At the r2SCAN level, ordered Sc$_{0.75}$In$_{0.25}$N in No. 166 shows a bulk modulus of 204 GPa.
At the RPBE level, Ba$_{3}$Ti$_{2}$SnO$_{9}$ in No. 35 (+2.4% [010] uniaxial strain, lateral dimensions fixed) shows a computed smallest direct gap of 2.064 eV.